Simulation summary

formula, case, functional, remark, result
gas-phase reaction HfCpCl3 + B(OH)(OSiH3)2 → Hf(OB(OSiH3)2)Cl3 + CpH, second reactant: a molecular model of boron's hydroxyl; surface modeled: silica, transition-state theory with Eckart tunneling on ωB97M-V//ωB97X-D3(BJ), "not checked against measurements; another of the model's groups binds in the highest saddle, which may lie too low; part of the path wasn't followed, so the barrier may be higher", log10(k∞/cm³ molecule⁻¹ s⁻¹) at 100 °C -25.7; log10(k∞/cm³ molecule⁻¹ s⁻¹) at 200 °C -23.9; log10(k∞/cm³ molecule⁻¹ s⁻¹) at 300 °C -22.7; log10(k∞/cm³ molecule⁻¹ s⁻¹) at 400 °C -21.8
W(CH3)6 + CH3OH → W(CH3O)(CH3)5 + CH4 (gas-phase protonolysis), -, transition-state theory with Eckart tunneling on r2SCAN-D4//ωB97X-D3(BJ), the same calculation in ωB97M-V missed its lab check on rates, log10(k∞/cm³ molecule⁻¹ s⁻¹) at 100 °C -19.7; log10(k∞/cm³ molecule⁻¹ s⁻¹) at 200 °C -18.9; log10(k∞/cm³ molecule⁻¹ s⁻¹) at 300 °C -18.3; log10(k∞/cm³ molecule⁻¹ s⁻¹) at 400 °C -17.8
"gas-phase protonolysis of (MeCp)Rh(chd) by CH3OH, giving Rh(CH3O)(chd) and MeCpH", "MeCpH: 1-methylcyclopentadiene, chd: 1,3-cyclohexadiene", transition-state theory with Eckart tunneling on PW6B95-D3(BJ)//ωB97X-D3(BJ), the same calculation in ωB97M-V missed its lab check on rates, log10(k∞/cm³ molecule⁻¹ s⁻¹) at 100 °C -33.7; log10(k∞/cm³ molecule⁻¹ s⁻¹) at 200 °C -29.5; log10(k∞/cm³ molecule⁻¹ s⁻¹) at 300 °C -26.8; log10(k∞/cm³ molecule⁻¹ s⁻¹) at 400 °C -24.8
SiH(CH3)3 + CH3CH2OH → SiH(CH3)2(OCH2CH3) + CH4 (gas-phase protonolysis), -, transition-state theory with Eckart tunneling on PBE0-D3(BJ)//ωB97X-D3(BJ), the same calculation in ωB97M-V missed its lab check on rates, log10(k∞/cm³ molecule⁻¹ s⁻¹) at 100 °C -37.6; log10(k∞/cm³ molecule⁻¹ s⁻¹) at 200 °C -32.8; log10(k∞/cm³ molecule⁻¹ s⁻¹) at 300 °C -29.6; log10(k∞/cm³ molecule⁻¹ s⁻¹) at 400 °C -27.4
gas-phase reaction Ru(acac)2(CO) + C6H5OH → RuH(OC6H5)(acac)2(CO), "second reactant: a molecular model of a phenolic hydroxyl; surface modeled: an oxidised carbon mask, or a resist; acac: acetylacetonate", transition-state theory with Eckart tunneling on PW6B95-D3(BJ)//ωB97X-D3(BJ), "not checked against measurements; in ωB97M-V at 300 °C it's limited by the product's own Gibbs energy, so only an upper bound; a species has a lower, rearranged form; needs a change of spin, so may be far slower; a path in another spin may be far faster; the path may end in a higher isomer of the product; a species is a high-lying triplet, not what would really form", log10 of the singlet-channel high-pressure limiting rate coefficient in cm³ molecule⁻¹ s⁻¹ at 100 °C -40.7; log10 of the singlet-channel high-pressure limiting rate coefficient in cm³ molecule⁻¹ s⁻¹ at 200 °C -35.0; log10 of the singlet-channel high-pressure limiting rate coefficient in cm³ molecule⁻¹ s⁻¹ at 300 °C -31.3; log10 of the singlet-channel high-pressure limiting rate coefficient in cm³ molecule⁻¹ s⁻¹ at 400 °C -28.7
the gas-phase protolysis Ti(CH3)Cl3 + N2H4 → Ti(NH2NH)Cl3 + CH4, -, transition-state theory with Eckart tunneling on r2SCAN-D4//ωB97X-D3(BJ), the same calculation in ωB97M-V missed its lab check on rates, log10(k∞/cm³ molecule⁻¹ s⁻¹) at 100 °C -16.0; log10(k∞/cm³ molecule⁻¹ s⁻¹) at 200 °C -15.8; log10(k∞/cm³ molecule⁻¹ s⁻¹) at 300 °C -15.6; log10(k∞/cm³ molecule⁻¹ s⁻¹) at 400 °C -15.5
gas-phase addition Mo((CH3)3CN)2Cl2 + H2 → MoH((CH3)3CNH)((CH3)3CN)Cl2, -, transition-state theory with Eckart tunneling on PW6B95-D3(BJ)//ωB97X-D3(BJ), not checked against measurements; may be far slower at low pressure, log10(k∞/cm³ molecule⁻¹ s⁻¹) at 100 °C -32.3; log10(k∞/cm³ molecule⁻¹ s⁻¹) at 200 °C -28.2; log10(k∞/cm³ molecule⁻¹ s⁻¹) at 300 °C -25.5; log10(k∞/cm³ molecule⁻¹ s⁻¹) at 400 °C -23.5
Al(CH3)3 + HBr → Al(CH3)2Br + CH4 (gas-phase protonolysis), -, transition-state theory with Eckart tunneling on r2SCAN-D4//ωB97X-D3(BJ), "the same calculation in ωB97M-V missed its lab check on rates; overstated, as the saddle lies below the reactants", log10(k∞/cm³ molecule⁻¹ s⁻¹) at 100 °C -10.7; log10(k∞/cm³ molecule⁻¹ s⁻¹) at 200 °C -11.1; log10(k∞/cm³ molecule⁻¹ s⁻¹) at 300 °C -11.4; log10(k∞/cm³ molecule⁻¹ s⁻¹) at 400 °C -11.5
the gas-phase ligand exchange MoO2(acac)2 + SiH2I2 → MoO2(acac)I + SiH2IOC(CH3)(CHC(CH3)(O)), acac: acetylacetonate, transition-state theory with Eckart tunneling on ωB97M-V//ωB97X-D3(BJ), not checked against measurements; a far lower saddle may exist, log10(k∞/cm³ molecule⁻¹ s⁻¹) at 100 °C -21.0; log10(k∞/cm³ molecule⁻¹ s⁻¹) at 200 °C -20.2; log10(k∞/cm³ molecule⁻¹ s⁻¹) at 300 °C -19.6; log10(k∞/cm³ molecule⁻¹ s⁻¹) at 400 °C -19.1
gas-phase protolysis W((CH3)3CN)2(N(CH3)2)2 + CH3OH → W((CH3)3CN)2(N(CH3)2)(CH3O) + HN(CH3)2, -, transition-state theory with Eckart tunneling on PW6B95-D3(BJ)//ωB97X-D3(BJ), the same calculation in ωB97M-V missed its lab check on rates, log10(k∞/cm³ molecule⁻¹ s⁻¹) at 100 °C -17.3; log10(k∞/cm³ molecule⁻¹ s⁻¹) at 200 °C -16.9; log10(k∞/cm³ molecule⁻¹ s⁻¹) at 300 °C -16.6; log10(k∞/cm³ molecule⁻¹ s⁻¹) at 400 °C -16.4
gas-phase silyl group transfer between HfCl4 and Si2Cl6 producing Hf(SiCl3)Cl3 and SiCl4, -, transition-state theory with Eckart tunneling on ωB97M-V//ωB97X-D3(BJ), not checked against measurements, log10(k∞/cm³ molecule⁻¹ s⁻¹) at 100 °C -41.0; log10(k∞/cm³ molecule⁻¹ s⁻¹) at 200 °C -35.5; log10(k∞/cm³ molecule⁻¹ s⁻¹) at 300 °C -31.9; log10(k∞/cm³ molecule⁻¹ s⁻¹) at 400 °C -29.4
MoClF5 + HCl → MoCl2F4 + HF (gas-phase protonolysis), -, transition-state theory with Eckart tunneling on PBE0-D3(BJ)//ωB97X-D3(BJ), the same calculation in ωB97M-V missed its lab check on rates, log10(k∞/cm³ molecule⁻¹ s⁻¹) at 100 °C -25.7; log10(k∞/cm³ molecule⁻¹ s⁻¹) at 200 °C -23.1; log10(k∞/cm³ molecule⁻¹ s⁻¹) at 300 °C -21.3; log10(k∞/cm³ molecule⁻¹ s⁻¹) at 400 °C -20.1
gas-phase oxidative addition Rh(EtCp) + H2O → RhH(EtCp)(OH), -, transition-state theory with Eckart tunneling on r2SCAN-D4//ωB97X-D3(BJ), "the same calculation in ωB97M-V missed its lab check on rates; needs a change of spin, so may be far slower; another path, which needs no crossing of spins, may set the rate; may be far slower at low pressure", log10 of the singlet-channel high-pressure limiting rate coefficient in cm³ molecule⁻¹ s⁻¹ at 100 °C -12.3; log10 of the singlet-channel high-pressure limiting rate coefficient in cm³ molecule⁻¹ s⁻¹ at 200 °C -12.7; log10 of the singlet-channel high-pressure limiting rate coefficient in cm³ molecule⁻¹ s⁻¹ at 300 °C -12.9; log10 of the singlet-channel high-pressure limiting rate coefficient in cm³ molecule⁻¹ s⁻¹ at 400 °C -13.0
GeCl3NH2 + NH3 → GeCl2(NH2)2 + HCl (gas-phase protonolysis), -, transition-state theory with Eckart tunneling on ωB97M-V//ωB97X-D3(BJ), this method missed its lab check on rates, log10(k∞/cm³ molecule⁻¹ s⁻¹) at 100 °C -19.4; log10(k∞/cm³ molecule⁻¹ s⁻¹) at 200 °C -18.3; log10(k∞/cm³ molecule⁻¹ s⁻¹) at 300 °C -17.5; log10(k∞/cm³ molecule⁻¹ s⁻¹) at 400 °C -17.0
MoO2Cl2 + PH3 → MoO2(PH2)Cl + HCl (gas-phase protonolysis), -, transition-state theory with Eckart tunneling on PBE0-D3(BJ)//ωB97X-D3(BJ), the same calculation in ωB97M-V missed its lab check on rates, log10(k∞/cm³ molecule⁻¹ s⁻¹) at 100 °C -27.8; log10(k∞/cm³ molecule⁻¹ s⁻¹) at 200 °C -24.7; log10(k∞/cm³ molecule⁻¹ s⁻¹) at 300 °C -22.6; log10(k∞/cm³ molecule⁻¹ s⁻¹) at 400 °C -21.1
formation of CoH(CH2CHCH2)I(CO)2 from Co(CH2CHCH2)(CO)2 and HI by gas-phase oxidative addition, -, transition-state theory with Eckart tunneling on r2SCAN-D4//ωB97X-D3(BJ), "the same calculation in ωB97M-V missed its lab check on rates; overstated, as the saddle lies below the reactants; may be far slower at low pressure", log10(k∞/cm³ molecule⁻¹ s⁻¹) at 100 °C -10.7; log10(k∞/cm³ molecule⁻¹ s⁻¹) at 200 °C -11.4; log10(k∞/cm³ molecule⁻¹ s⁻¹) at 300 °C -11.8; log10(k∞/cm³ molecule⁻¹ s⁻¹) at 400 °C -12.1